Crystal, Case, Theory, Remark, Result
the reaction Ru(tmm)(CO)3* → Ru(CH2C(CH)CH2)(CO)3* + H* on Ru(10-15) precovered with 8.9 O per nm², "1.69 nm² cell, tmm: trimethylenemethane", rev-vdW-DF2, "this method missed its lab check on clean surfaces' barriers; the layer rearranges into a higher form than its reference, and a lower one may exist; an adsorbed state may be short-lived; the layer has a lower arrangement that the search missed; the search may have missed a lower arrangement of the layer; the barrier may be too low, as DFT didn't follow the whole path", activation energy (Ea) relative to the adsorbed reactant state 1.30 eV
"chlorinated monoclinic HfO2(-111), with 9.2 Cl per nm²", "ligand transfer Cl* + Al(CH3)3 → CH3* + AlCl(CH3)2, which hands CH3 to a top Hf atom (originally bonded to 4 O and 3 Cl), 1.31 nm² cell", r2SCAN+rVV10, a far lower form of the product probably exists; includes the strain of a crowded layer, change in zero-point energy from the separated reactants to the separated products 0.04 eV